DFT results

## AlH2(CH2CHCH2) adsorbed on Al-terminated Ni2Al3(10-11)
RPBE//rev-vdW-DF2 results
remark: the same calculation in rev-vdW-DF2 missed its lab check
adsorption energy (negative if bound): -1.77 eV
formation energy (against Al(s), CH4(g) and H2(g)): 2.58 eV

## OH adsorbed on GaN(0001), with three Cl for every four top Ga atoms, coverage 0.95 per nm², intact
RPBE-D3//r²SCAN+rVV10 results
remark: not checked against measurements; the slab has an unscreened polarization field; at best metastable, as a reacted form is lower in r2SCAN+rVV10
adsorption energy (negative if bound): -1.51 eV